[HISS] AlSbAs2 (Cm): density of electronic states g(E) within roughly 0.2 eV on either side of the Fermi level = 0.165 states/eV per atom
[N12] NbRh2 (P63/mmc): calculated band gap = 0.00 eV